crystal  symmetry  method  remark  result  experiment
orthorhombic LiGdHfO4  Pnnm  r²SCAN+rVV10  the magnetic order is undecided  maximum atomic magnetic moment μ_max 6.84 Bohr magnetons; volume magnetization μ0M 0.00 T; energetic preference for ferromagnetism over the lowest-lying alternative ordering 0.0 meV per magnetic atom  -
Li5Fe2AlO8  C2  r²SCAN+U  the magnetic order is undecided  maximum atomic magnetic moment μ_max 3.35 Bohr magnetons; volume magnetization μ0M 0.71 T; energetic preference for ferromagnetism over the lowest-lying alternative ordering 0.0 meV per magnetic atom  -
tetragonal Lu4O5  I4cm  r²SCAN  the magnetic order is undecided  maximum atomic magnetic moment μ_max 0.08 Bohr magnetons; volume magnetization μ0M 0.08 T  -
tetragonal TiCrGe  I4/mmm  r²SCAN  -  maximum atomic magnetic moment μ_max 2.81 Bohr magnetons; volume magnetization μ0M 0.00 T; modulus of the electron spin polarization P(EF) 0.00 %; energetic preference for ferromagnetism over the lowest-lying alternative ordering -281 meV per magnetic atom  -
CrMnAsF  Pmmn  r²SCAN+rVV10  -  maximum atomic magnetic moment μ_max 3.96 Bohr magnetons; volume magnetization μ0M 0.00 T; modulus of the electron spin polarization P(EF) 0.00 %; energetic preference for ferromagnetism over the lowest-lying alternative ordering -207 meV per magnetic atom  -
RuVF6  P-1  r²SCAN+U  the magnetic order is undecided  maximum atomic magnetic moment μ_max 1.52 Bohr magnetons; volume magnetization μ0M 0.12 T  -
trigonal MgMo2Se7  P-3m1  r²SCAN+rVV10  the magnetic order is undecided  maximum atomic magnetic moment μ_max 0.29 Bohr magnetons; volume magnetization μ0M 0.02 T; modulus of the electron spin polarization P(EF) 22 %; energetic preference for ferromagnetism over the lowest-lying alternative ordering 0.0 meV per magnetic atom  -
monoclinic Ag2IrWO6  P2_1/m  r²SCAN  the magnetic order is undecided  maximum atomic magnetic moment μ_max 0.45 Bohr magnetons; volume magnetization μ0M 0.09 T  -
orthorhombic TiMoPt2  Pmma  r²SCAN  the magnetic order is undecided  maximum atomic magnetic moment μ_max 0.21 Bohr magnetons; volume magnetization μ0M 0.02 T; modulus of the electron spin polarization P(EF) 1 %; energetic preference for ferromagnetism over the lowest-lying alternative ordering 0.0 meV per magnetic atom  -
trigonal MnNi2Al3  P-3m1  r²SCAN  -  maximum atomic magnetic moment μ_max 3.36 Bohr magnetons; volume magnetization μ0M 0.00 T; modulus of the electron spin polarization P(EF) 0.00 %; energetic preference for ferromagnetism over the lowest-lying alternative ordering -31 meV per magnetic atom  -
tetragonal Fe2BiO  I4_1/amd  r²SCAN  -  maximum atomic magnetic moment μ_max 2.88 Bohr magnetons; volume magnetization μ0M 0.00 T; modulus of the electron spin polarization P(EF) 0.00 %; energetic preference for ferromagnetism over the lowest-lying alternative ordering -88 meV per magnetic atom  -
monoclinic CaYTiNbO6  Cc  r²SCAN  -  maximum atomic magnetic moment μ_max 0.59 Bohr magnetons; volume magnetization μ0M 0.20 T; modulus of the electron spin polarization P(EF) 100 %; energetic preference for ferromagnetism over the lowest-lying alternative ordering 12 meV per magnetic atom  -
triclinic platinum carbide  P1  r²SCAN+rVV10  the magnetic order is undecided  maximum atomic magnetic moment μ_max 0.33 Bohr magnetons; volume magnetization μ0M 0.04 T; modulus of the electron spin polarization P(EF) 3 %; energetic preference for ferromagnetism over the lowest-lying alternative ordering 0.0 meV per magnetic atom  -
orthorhombic ZnNi3S4  Pca2_1  r²SCAN+rVV10  -  maximum atomic magnetic moment μ_max 0.78 Bohr magnetons; volume magnetization μ0M 0.00 T; modulus of the electron spin polarization P(EF) 0.00 %; energetic preference for ferromagnetism over the lowest-lying alternative ordering -27 meV per magnetic atom  -
orthorhombic HfCrSn2  Immm  r²SCAN  -  maximum atomic magnetic moment μ_max 3.30 Bohr magnetons; volume magnetization μ0M 0.00 T; modulus of the electron spin polarization P(EF) 0.00 %; energetic preference for ferromagnetism over the lowest-lying alternative ordering -46 meV per magnetic atom  -
tetragonal SrCoRh  P4/nmm  r²SCAN  -  maximum atomic magnetic moment μ_max 2.17 Bohr magnetons; volume magnetization μ0M 0.00 T; modulus of the electron spin polarization P(EF) 0.00 %; energetic preference for ferromagnetism over the lowest-lying alternative ordering -15 meV per magnetic atom  -
rhombohedral CaFeIn3O4  R-3m  r²SCAN  the magnetic order is undecided  maximum atomic magnetic moment μ_max 3.97 Bohr magnetons; volume magnetization μ0M 0.00 T  -
monoclinic Co6Ir  C2/m  r²SCAN  -  maximum atomic magnetic moment μ_max 2.02 Bohr magnetons; volume magnetization μ0M 1.77 T; modulus of the electron spin polarization P(EF) 58 %; energetic preference for ferromagnetism over the lowest-lying alternative ordering 179 meV per magnetic atom  -
triclinic GdMo16O44  P1  r²SCAN+U  -  maximum atomic magnetic moment μ_max 6.88 Bohr magnetons; volume magnetization μ0M 0.10 T  -
tetragonal TiMnH  P4/nmm  r²SCAN  -  maximum atomic magnetic moment μ_max 3.43 Bohr magnetons; volume magnetization μ0M 0.00 T; modulus of the electron spin polarization P(EF) 0.00 %; energetic preference for ferromagnetism over the lowest-lying alternative ordering -85.6 meV per magnetic atom  -
trigonal Y3MgSn2  P-3m1  r²SCAN  -  maximum atomic magnetic moment μ_max 0.33 Bohr magnetons; volume magnetization μ0M 0.00 T; modulus of the electron spin polarization P(EF) 0.00 %; energetic preference for ferromagnetism over the lowest-lying alternative ordering -16 meV per magnetic atom  -
LiNi2O4  Fd-3m  r²SCAN  the magnetic order is undecided  maximum atomic magnetic moment μ_max 0.49 Bohr magnetons; volume magnetization μ0M 0.00 T; modulus of the electron spin polarization P(EF) 0.00 %  -
tetragonal RuAl2Si  P4/nmm  r²SCAN  -  maximum atomic magnetic moment μ_max 0.49 Bohr magnetons; volume magnetization μ0M 0.00 T; modulus of the electron spin polarization P(EF) 0.00 %; energetic preference for ferromagnetism over the lowest-lying alternative ordering -11 meV per magnetic atom  -
Th5CdGe4  R3m  r²SCAN+rVV10  the magnetic order is undecided  maximum atomic magnetic moment μ_max 0.06 Bohr magnetons; volume magnetization μ0M 0.02 T; modulus of the electron spin polarization P(EF) 43 %  -
K4Mg2OsTaO6F6  I4/mmm  r²SCAN+rVV10  -  maximum atomic magnetic moment μ_max 1.16 Bohr magnetons; volume magnetization μ0M 0.00 T; energetic preference for ferromagnetism over the lowest-lying alternative ordering -165.9 meV per magnetic atom  -
monoclinic AgCo2O4  C2/m  HSE  the magnetic order is undecided  maximum atomic magnetic moment μ_max 0.58 Bohr magnetons; volume magnetization μ0M 0.17 T; energetic preference for ferromagnetism over the lowest-lying alternative ordering 0.0 meV per magnetic atom  -
orthorhombic SrMn2Ge  Cmcm  r²SCAN  -  maximum atomic magnetic moment μ_max 3.91 Bohr magnetons; volume magnetization μ0M 0.00 T; modulus of the electron spin polarization P(EF) 0.00 %  -
orthorhombic Ti2RuO  Cmcm  r²SCAN  -  maximum atomic magnetic moment μ_max 0.28 Bohr magnetons; volume magnetization μ0M 0.00 T; modulus of the electron spin polarization P(EF) 0.00 %; energetic preference for ferromagnetism over the lowest-lying alternative ordering -6 meV per magnetic atom  -
tetragonal CaMo  P4/nmm  r²SCAN  -  maximum atomic magnetic moment μ_max 0.19 Bohr magnetons; volume magnetization μ0M 0.01 T; modulus of the electron spin polarization P(EF) 5 %  -
orthorhombic nickel ferrite  Imma  r²SCAN  -  maximum atomic magnetic moment μ_max 3.81 Bohr magnetons; volume magnetization μ0M 0.32 T; energetic preference for ferromagnetism over the lowest-lying alternative ordering -277 meV per magnetic atom  NiFe2O4 (Fd-3m): ordered moment 4.73 μB (for Fe, octahedral site, neutron diffraction); NiFe2O4 (spinel, Fd-3m): saturation magnetisation 0.339 T (298 K)
orthorhombic barium cuprate  Pnma  HSE  -  maximum atomic magnetic moment μ_max 0.64 Bohr magnetons; volume magnetization μ0M 0.00 T; energetic preference for ferromagnetism over the lowest-lying alternative ordering -1 meV per magnetic atom  -
tetragonal CuCrF8  I4/m  r²SCAN+D4  the magnetic order is undecided  maximum atomic magnetic moment μ_max 1.14 Bohr magnetons; volume magnetization μ0M 0.09 T; energetic preference for ferromagnetism over the lowest-lying alternative ordering -84 meV per magnetic atom  -